| crystal | symmetry | system | method | relative energy ΔE_PBEsol referenced to the lower-energy structure reported for the trial [meV per atom] |
|---|---|---|---|---|
| CuSe | P63mc, hexagonal | compare: structure | PBEsol against the same structure relaxed again | 40 |
| Pd3Pb2S2 | R-3m | compare: structure | PBEsol against the same structure relaxed again | 9 |